Calculated properties

Calculations on regular Zn–O bond near the interface between amorphous InGaZn4O7 and amorphous Al2O3 on top of it (0.1 Å into the amorphous InGaZn4O7 from interface 2, total charge 0, reaction: Zn-O + H2O → Zn-OH + H-O) with HISS (remark: one path at one site in one model; the bonds that change differ from those named; an end point may not be fully relaxed; the path dips below its end; not checked against measurements) yield a FS energy referenced to the separated reactants, neutral site and gas-phase H2O of 0.74 eV.